Calculated properties

GaAs, migration of the potassium interstitial, path: the lowest for long-range travel, charge +1 | r2SCAN meta-GGA (remark: this method missed its lab check) | migration volume (positive if pressure raises the barrier) 3.1 Å³ | dE_m/dε for in-plane biaxial strain, (001) plane (ε > 0 in tension, min. over orientations) -53 meV/% | strain derivative of the migration barrier for biaxial strain in the (001) plane (tensile positive), maximum over orientations 6 meV/% | lowest (signed) strain coefficient of the migration energy among orientations, under uniaxial tension along [110] -101 meV/% | largest (most positive) strain coefficient of the migration energy among orientations, under uniaxial tension along [110] 53 meV/%
GaP, migration of the gold interstitial, path: the lowest for long-range travel, charge +1 | r2SCAN meta-GGA (remark: a rival form or path lies close; not checked against measurements) | migration volume (positive if pressure raises the barrier) -0.7 Å³ | dE_m/dε for in-plane biaxial strain, (001) plane (ε > 0 in tension, min. over orientations) -9 meV/% | strain derivative of the migration barrier for biaxial strain in the (001) plane (tensile positive), maximum over orientations 11 meV/% | lowest (signed) strain coefficient of the migration energy among orientations, under uniaxial tension along [110] -61 meV/% | largest (most positive) strain coefficient of the migration energy among orientations, under uniaxial tension along [110] 52 meV/%
wurtzite BeO, beryllium-vacancy-assisted migration of beryllium-site cadmium, path: the lowest for long-range travel within one plane, charge -2 | r2SCAN meta-GGA (remark: a rival form or path lies close; not checked against measurements) | migration volume (positive if pressure raises the barrier) 1.0 Å³ | rate of change of the diffusion barrier with equibiaxial tensile strain in the (001) plane 43 meV/% | lowest (signed) strain coefficient of the migration energy among orientations, under uniaxial tension along [100] -20 meV/% | largest (most positive) strain coefficient of the migration energy among orientations, under uniaxial tension along [100] 88 meV/%
BN [F-43m], P migration by the interstitial mechanism, path: the lowest for long-range travel, charge +1 | r2SCAN meta-GGA (remark: a rival form or path lies close; a doubtful electronic state; not checked against measurements) | migration volume (positive if pressure raises the barrier) 1.5 Å³ | dE_m/dε for in-plane biaxial strain, (001) plane (ε > 0 in tension, min. over orientations) -172 meV/% | strain derivative of the migration barrier for biaxial strain in the (001) plane (tensile positive), maximum over orientations 167 meV/% | lowest (signed) strain coefficient of the migration energy among orientations, under uniaxial tension along [110] -87 meV/% | largest (most positive) strain coefficient of the migration energy among orientations, under uniaxial tension along [110] 207 meV/%